Within PBE, GdMoN2S [Cmcm] is found to have a maximum local magnetic moment of 6.83 μB, a net magnetization of 0.00 T, an absolute DOS spin polarization at EF of 0.0 % and a magnetic energy difference ΔE = E_other − EFM (lowest-energy other order) of -4 meV per magnetic atom.

OsIn2Ga [P42/mnm, no. 136] was studied in PBE, where its volume equals 21.8 Å^3/atom.

SrVH2O [I4/mcm, no. 140] was studied in r²SCAN linear response, where its energy width of the spin-wave dispersion from a linear-response (LR) calculation equals 159 meV, its θCW (linear response) equals -765 K and its linear-response magnon speed equals 70.5 km/s.

Within r²SCAN+rVV10, BiCmBr6 [P21/m, no. 11] (remark: the magnetic order is undecided) is found to have a maximum local magnetic moment of 6.79 μB, a net magnetization of 0.35 T and a magnetic energy difference ΔE = E_other − EFM (lowest-energy other order) of 0.0 meV per magnetic atom.

NiSnF6 [R-3, no. 148] was studied in PBE, where its net magnetic moment μ equals 0.00 Bohr magnetons per atom.

Within r²SCANh, KNaCaSn [P4/nmm, no. 129] is found to have a formation enthalpy of -0.41 eV per atom.

Within r²SCAN+rVV10, RbPdAuS2 [C2/m, no. 12] is found to have a volume of 24.6 Å^3/atom.

Within r2SCAN, alpha-Ti is found to have a density of 4.59 g/cm3, an energy relative to competing phases of 22 meV/atom, an energy of cohesion of 4.67 eV per atom and a DOS at EF of 0.81 per eV per atom. Measurements on Ti (P63/mmc) find a density of 4.5 g/cm³ (298 K) and a cohesive energy of 4.85 eV per atom (0 K).